Within r2SCAN, an O atom (neighbours Zn at 1.97 Å (which has 5 O), Zn at 2.03 Å (4 O), Zn at 2.04 Å (4 O), Zn at 2.06 Å (4 O), Zn at 2.50 Å (5 O); 2.85 Å from the defect) at an O vacancy holding one H (charge -1; as H on metal; the missing O was bonded to 4 Zn; nearest metals Zn at 1.7 Å, Zn at 1.8 Å, Zn at 2.3 Å, Zn at 3.2 Å and Zn at 3.4 Å) in amorphous In-Zn oxide (In:Zn = 1:2) (remark: not checked against measurements; a learned potential made the glass; it may ionize in a larger cell; metals trap two of the electrons, and in HSE06 such forms are almost never as stable as charge +1; includes a lasting rearrangement of the glass; without the cell's charged background, about 0.2 eV higher per unit of positive charge; with the core hole its sign may differ) is found to have an O 1s binding energy shift without final-state effects, relative to the O average in the defect-free film of 0.23 eV and a ΔEB(O 1s, initial state) with respect to the same site in the defect-free cell of 0.30 eV.